Calculated properties

At the PBEsol level, Ga<sub>2</sub>InN<sub>3</sub> (#44) (under an applied pressure of 7.5 GPa) shows a maximum distance from N to its first-shell neighbors of 2.125 Å and a relative change in volume ΔV/V<sub>0</sub> of -3.978 %. According to r2SCAN+D3(BJ), C6H4ClNO2 (P1) has a maximum distance from N to its first-shell neighbors of 1.338 Å. At the r²SCAN level, ordered Ga<sub>0.5</sub>Al<sub>0.5</sub>N (#59) ((100) biaxial strain, ε = -2%) shows a maximum distance from N to its first-shell neighbors of 2.102 Å and a strain component in the direction normal to (100) of 0.781 %. At the r²SCAN level, Al<sub>3</sub>GaN<sub>3</sub>P (#38) (under an applied pressure of 10 GPa) shows a maximum distance from N to its first-shell neighbors of 1.984 Å and a relative change in volume ΔV/V<sub>0</sub> of -5.508 %.